Computed values

We ran r2SCAN+rVV10 on the Yb3Cu2Te4 (100) surface (space group F-43m) and found that its surface energy σ is 0.58 J/m^2.
We ran PBE0 on ordered RaTe0.5Se0.5 (space group R-3m) and found that its E_g^PBE0 is 3.30 eV.
When Pd2In2O7 pyrochlore is calculated with r2SCAN+rVV10, the ρ is 7.56 g/cc, the formation energy with respect to competing phases is -101 meV per atom and the crystal binding energy relative to isolated atoms is 4.35 eV atom⁻¹.
We ran r2SCAN+rVV10 on the (0001) surface of PtPo2 (space group P-3m1) and found that its surface energy σ is 0.33 J/m^2.
When lithium oxide bromide (space group Cmcm) is calculated with evGW0 from r2SCAN, the lowest direct quasiparticle bandgap at the evGW₀ level is 6.53 eV.
We ran RPBE energies in a Boltzmann average over cells with 0 to 3 CO on the Au3Pd/Os/Ir(111) heterostructure subjected to +0.8% strain at T = 90 °C and found that its CO surface coverage is 0.001 ML.
We ran r2SCAN on tetragonal Nb5Ge3 and found that its magnetic moment is 0.00 μ_B/atom.
When SrLaAl4 (space group Imm2) is calculated with r2SCAN, the magnetic moment is 0.16 μ_B/atom.
When La2ThTe3 (space group Immm) is calculated with r2SCAN+rVV10, the ΔE_f is -1.61 eV atom⁻¹.
When BAs:Be (N_Be = 10^18.75 cm⁻³, T_growth = 900 °C, anion share = 0.5) is calculated with HSE (25% exact exchange, 33% in cubic BN) defect energies in mass action (remark: an upper limit), the log10 of the compensating charge concentration in cm⁻³ is 12.
We ran PBE barriers and bonds in kinetic Monte Carlo on Ag on Pd(100), at 425 K and 100 ML/s and found that its log10 island density (cm^-2) is 12.60 and its uncovered fraction of the seed surface after depositing 1 ML is 7.57 %.
When HfPSe (space group P4/nmm) is calculated with r2SCAN, the ρ is 7.96 g/cc, the crystal binding energy relative to isolated atoms is 5.29 eV atom⁻¹ and the density of states at the Fermi level is 0.238 per eV per atom.